At the HSE06 level, a complex of the oxygen self-interstitial and the oxygen self-interstitial in Ga1 In1 O4 Zn1 [P2/m] (cation-ordered structure, total magnetic moment 1 μB for q = -1 and 0 μB for q = -2) (remark: one charge is never the lowest (negative U); the pair isn't bound at some charges; such values missed their lab check) shows an emission width at 0 K (hole capture at charge -2) of 0.44 eV.